Calculated properties

formula	space group	theory	remark	top zone-centre optical mode [cm⁻¹]
YPt2Ga	P6_3/mmc, hexagonal	SevenNet-l3i5 (machine-learned potential)	without LO-TO splitting	162
Hf2Zr3Rh3	Immm, orthorhombic	SevenNet-0 (machine-learned potential)	doubtful: it relaxed to a cell whose proportions differ from the given one's by over 8%; without LO-TO splitting	167
In3Ga2P4Sb	Cm, monoclinic	DFT (PBEsol)	without LO-TO splitting	352
W3Ag	Immm	DFT (PBEsol)	without LO-TO splitting	220